formula & space group & theory & remark & theoretical electronic band gap [eV] \\
\hline
molybdenum sesquioxide (Mo$_2$O$_3$) & P4/mbm & r²SCAN & - & 0.00 \\
NbSe$_2$Br$_2$ & P$\bar{1}$ & HSE & - & 1.85 \\
Sb$_2$Si$_3$O$_9$ & P6$_3$/m & HSE & - & 5.49 \\
TcAlGe & I4mm & HSE & - & 0.99 \\
Dy$_3$Sb$_5$O$_{12}$ & I$\bar{4}$3m & r²SCAN & 4f levels left out & 3.61 \\
CuCd2GaS4 & I-4 & HSE & - & 1.83 \\
α-Y2Si2O7 & P-1 & r²SCAN & - & 5.46 \\
Tl2TiS3 & C2/c & HSE06 with spin-orbit coupling & - & 1.35 \\
VSe$_5$ & P$\bar{1}$ & r²SCAN+rVV10 & - & 0.00 \\
BaAu$_2$SiSe$_4$ & C222$_1$ & r²SCANh & - & 1.85 \\
Bi(SO$_4$)F$_3$ & P2$_1$2$_1$2$_1$ & HSE06+D3 & - & 2.73 \\
HgZnS2 & R3m & DD-r²SCANH with spin-orbit coupling & - & 1.58 \\
KMgBO$_3$ & P2$_1$3 & r²SCANh & - & 6.02 \\
Na6UMo4O18 & P-1 & HSE & - & 4.26 \\
ThB$_2$C & R$\bar{3}$m & GGA-PBEsol & - & 0.00 \\
Sc$_2$GeS & R$\bar{3}$m & TASK & - & 0.00 \\